When a surface Zn atom (bonded to 3 O, and to N of the adsorbate; 1.1 Å below the adsorbate-free surface's top heavy atom) beside the adsorbed product of the step O-H* + Zr(NMe2)4 → O-Zr(NMe2)3* + HNMe2 on hydroxylated wurtzite ZnO(0001), with 5.6 bridging OH per nm² (coverage 0.92 per nm²) is calculated with PBEsol ΔSCF on r2SCAN+rVV10 geometries (remark: its lab check passed, but had no case like this; the slab has an unscreened polarization field; the slab's own field lowers the top's lines by roughly 0.2 eV against the substrate's; the product may have lower forms), the core-level Zn 2p3/2 binding-energy shift (relative to the substrate's own line) is 0.10 eV.

We ran HSE06 ΔSCF on r2SCAN+rVV10 geometries on a surface Zn atom (bonded to 3 O, and to O of the adsorbate; 2.7 Å below the adsorbate-free surface's top heavy atom) beside intact adsorbed H2O2 on clean amorphous InGaZnO4 surface (adsorption density 0.86 nm⁻²) (remark: its lab check passed, but had no case like this; one small patch, and a learned potential made the glass; at best metastable, as a reacted form is lower) and found that its core-level Zn 2p3/2 binding-energy shift (relative to the substrate's own line) is 0.12 eV.